Computed values

We ran vdW-DF2 on 2,2,6,6-tetramethyl-3,5-heptanedione (enol) adsorbed on TiN(111), with a full layer of O in the places of the next N (undissociated, 0.68 molecules/nm²) (remark: an idealized termination; a bond of the surface opens) and found that its shortest O-Ti bond length between adsorbate and surface is 1.98 Å.